Simulation summary

formula, case, method, remark, harmonic O–H stretch wavenumber [cm-1], O–H bond length [angstrom], q_Bader(H) [e]
interstitial H in amorphous InGaZnO4, "charge +1, as a hydroxyl whose O is bonded to In at 2.10 Å, In at 2.14 Å, with the next O 1.65 Å from H", r2SCAN meta-GGA, a learned potential made the glass; this method's wavenumbers just missed their lab check, 3087, 0.995, 0.62